{"formula": "Mg3ZnTe4", "sg": "Cmmm", "xc": "GGA-PBEsol", "remark": "doubtful: the gap is so narrow that the bands may be inverted", "me* [mₑ]": 0.49}
{"formula": "ilmenite-type LiTaO3", "xc": "GLLB-SC", "remark": "doubtful", "me* [mₑ]": 3.25}
{"formula": "BaSrHf2O6", "sg": "P4/mmm, No. 123", "case": "+1% [001] uniaxial strain", "xc": "GGA-PBE", "me* [mₑ]": 0.46}
{"formula": "GaAl3O6", "sg": "R3", "case": "on the lattice of ScAl3O6", "xc": "r²SCAN", "me* [mₑ]": 0.37}
{"formula": "SnZnO2", "sg": "P4mm", "xc": "mBJ", "me* [mₑ]": 0.58}
{"formula": "Ga5AlAs6", "sg": "Cm, No. 8", "xc": "revPBE+D3", "me* [mₑ]": 0.04}
{"formula": "CdPbSSe", "sg": "R3m, No. 160", "xc": "GGA-PBE", "me* [mₑ]": 0.22}
{"formula": "Sc4InN5", "sg": "Immm, No. 71", "case": "[001] axis strained by +2.4%, remaining dimensions unchanged", "xc": "GGA-PBEsol", "me* [mₑ]": 0.30}
{"formula": "MgZnSi2O6", "sg": "R3, No. 146", "case": "(10-10)-plane biaxial strain: +1.5%", "xc": "GGA-PBEsol", "me* [mₑ]": 0.37}
{"formula": "Cd3ZnSeTe3", "sg": "R3m", "xc": "r²SCAN", "me* [mₑ]": 0.10}
{"formula": "Mg3HgSTe3", "sg": "Pmm2, No. 25", "case": "-1% [100] uniaxial strain", "xc": "vdW-DF2", "me* [mₑ]": 0.16}
{"formula": "SnSi3O8", "sg": "C2/m, No. 12", "xc": "GGA-PBE", "me* [mₑ]": 0.35}